Simulation summary

We ran DFT (LDA) on cubic Mn3Ga in Fm-3m ((111) in-plane biaxial strain of +2%) and found that its strain energy per atom is 10.94 meV/atom and its average in-plane normal stress (+ tensile, − compressive) is 7.979 GPa. We ran DFT-PBEsol on Au in Fm-3m (+1.5% equibiaxial strain in (111), other strain components zero) (remark: doubtful) and found that its strain energy per atom is 7.573 meV/atom.